Calculated properties

We ran DFT (PBEsol) on neutral Li_{Pb} in hexagonal Li-Mg-Pb compound Li2MgPb in P6_3/mmc, No. 194 (24-atom cell) (remark: doubtful: the moment doesn't fit the electron count, so bands are partly filled on this k-mesh) and found that its total spin moment ms of the cell is 1.152 Bohr magnetons and its largest single-site spin moment (m_max) is 0.026 Bohr magnetons. When neutral V_{Hf} (site 1 of 2) in orthorhombic hafnium zirconium oxide Hf3ZrO8 in Pmm2, No. 25 (24-atom cell) is calculated with DFT (PBEsol), the total spin moment ms of the cell is 4 Bohr magnetons and the largest single-site spin moment (m_max) is 0.607 Bohr magnetons.